DFT results

According to PET-OMAD-S (machine-learned potential), NiAl2In (P2/m) (+2.4% biaxial strain in the (001) plane) has a volume of 16.8 Å³/atom.
According to HSE06@PBE, O4SiSn (Cmmm) has a theoretical band gap of 4.18 eV.
At the rev-vdW-DF2 level, SeSnTe4Zn4 (R3m) shows a volume of 24.2 Å³/atom.
At the PET-OMAD-S (machine-learned potential) level, InGa2AlP4 (Pm) shows a volume of 21.5 Å³/atom.